First-principles data

When substitutional Mo on the Bi site (site 2 of 2) in triclinic bismuth orthotantalate (1/4 substitution) is calculated with AM05 (remark: doubtful: it includes the strain energy of another functional's geometry), the substitution energy is 1.38 eV.

When Li substituting for Mg in MgHgTe2 (space group P3m1) (1 in 9) is calculated with DFT (LDA) (remark: doubtful: it includes the strain energy of another functional's geometry), the substitution energy is 0.75 eV.

When substitutional Ir on the Rh site in RhAl3 (space group P4_2/mnm, #136) (1/8 substitution) is calculated with DFT (r2SCAN), the substitution energy is -0.02 eV.

When Nb substituting for Zr (15-fold site) in Zr3IrN (space group Cmcm) (1 in 18) is calculated with PET-OMat-S (machine-learned potential), the substitution energy is 0.88 eV.

We ran DFT (r2SCAN) on substitutional Au on the Ni site in NiGa5 (space group I4/mcm, #140) (1/4 substitution) (remark: doubtful) and found that its substitution energy is 0.86 eV.

We ran PET-OMAD-S (machine-learned potential) on substitutional Se on the As site in MgHgSi2As4 (space group I-4, #82) (1/20 substitution) and found that its substitution energy is -0.33 eV.

We ran DFT (r2SCAN) on Pb substituting for Mn in Sr2Mn2O5 (space group Pbam) (1 in 8) (remark: not the ground state) and found that its substitution energy is 3.70 eV.

We ran DFT (LDA) on substitutional vanadium on the Mo site (next to 6 S) in Mo3ReS6Se2 (space group Imm2, #44) (1/6 substitution) (remark: doubtful: it includes the strain energy of another functional's geometry) and found that its substitution energy is -1.34 eV.

When substitutional vanadium on the Si site in 3C-carborundum (1/27 substitution) is calculated with MACE-MPA-0 (machine-learned potential), the substitution energy is 2.14 eV.

We ran DFT (r2SCAN) on substitutional In on the Cu site in Ag2CuAlSe4 (space group I-4, #82) (1/4 substitution) and found that its substitution energy is -1.84 eV.

When substitutional Ni on the Zn site in ZrTiZn4 (space group F-43m, #216) (1/16 substitution) is calculated with PET-OMat-S (machine-learned potential), the substitution energy is -0.08 eV.

We ran rVV10 on Cl substituting for O (2-fold site) in ZnP2O4H4 (space group Pmma) (1 in 16) and found that its substitution energy is 4.19 eV.